First-principles data

Compound	Space group	System	Theory	Remark	Result
ordered InSe0.5S0.5	-	2D sheet, both in-plane lattice constants changed by +0.5%	PET-OMat-S+D3(BJ) (machine-learned potential)	-	strain energy 0.383 meV per atom; average in-plane stress σ2D (+ tensile, − compressive) 0.350 N/m
AuO2F6	P-1, triclinic	under 4.5 GPa	rev-vdW-DF2	doubtful: the average over energy may be far from the value at the Fermi level itself, and can even change the other way	D(E) averaged from about 0.2 eV below to about 0.2 eV above EF 0.863 states/eV per atom
MgCd2S3	P3m1, trigonal	+2.4% (0001) biaxial strain	HSE06@PBE	-	computed smallest direct gap 2.453 eV
BiSbSe3	-	2D sheet	optB86b-vdW	-	conduction-band effective mass 0.11 m_e
Ni3CoB2	Fmm2, orthorhombic	-	DFT-LDA	-	D(E) averaged from about 0.2 eV below to about 0.2 eV above EF 0.763 states/eV per atom; spin polarisation of the electronic states near the Fermi level -14.07 %; largest local magnetic moment (spin contribution) 0.490 Bohr magnetons
Zr2SrBaO6	Amm2, orthorhombic	relaxed from the Cm phase	DFT-LDA	doubtful: it includes the strain energy of another functional's geometry	E_form -3.63 eV atom⁻¹
Sr2PdAu3Ge4	Ibam	Ibam order with 50% unlike pairs	PET-OMat-S (machine-learned potential)	-	E_form -0.55 eV atom⁻¹
MoHfSe4	P-6m2, hexagonal	under 6 GPa	rev-vdW-DF2	-	length of lattice vector a 3.401 Å; lattice constant c 12.14 Å; mass per unit volume 8.060 g/cm^3; mean NN distance 2.583 Å; average distance from the Hf site to its 6 nearest neighbors 2.618 Å